Computed values

MoCl5 on clean TiN(100), molecularly adsorbed at 0.86 per nm²
functional: vdW-DF2
d_min(Cl_ads-Ti_surf): 2.48 Å

BCl3 adsorbate on the clean (0001) surface of titanium, molecularly adsorbed at 0.84 per nm²
functional: rev-vdW-DF2
remark: the program warned about an electronic state; at best metastable, as a reacted form is lower in r2SCAN+rVV10
d_min(Cl_ads-Ti_surf): 2.47 Å

SiMeCl3 adsorbed on hydroxylated anatase TiO2(001), with 4.7 terminal OH per nm², molecularly adsorbed at 0.78 per nm²
functional: r2SCAN+rVV10
remark: the real surface's reconstruction is left out
d_min(Cl_ads-Ti_surf): 2.49 Å
d_min(Si_ads-O_surf): 1.66 Å
shortest O-H···Cl hydrogen bond length, from surface H to acceptor Cl: 2.35 Å
largest Si-Cl bond length change upon adsorption: 0.291 Å
largest Si-C bond length change upon adsorption: 0.014 Å
largest C-H bond length change upon adsorption: -0.004 Å

SiHCl2 adsorbed on Si/Ti-terminated C54-TiSi2(131) (axes a < b < c)
functional: rev-vdW-DF2
remark: some starts fell apart, so it may be short-lived
d_min(Cl–Ti), adsorbate Cl to surface Ti: 2.39 Å
d_min(Si–Ti), adsorbate Si to surface Ti: 2.55 Å
shortest bond between an Si atom of the adsorbate and an Si atom of the surface: 2.83 Å
maximum Cl–Si bond distance in the adsorbate: 2.38 Å
r(Si–H) within the adsorbate: 1.50 Å

HCl on clean TiC(100), coverage 0.82 per nm², reacted: split into Cl (on Ti) and H (on C), 1 Cl-H bond opened
functional: vdW-DF2
d_min(Cl_ads-Ti_surf): 2.59 Å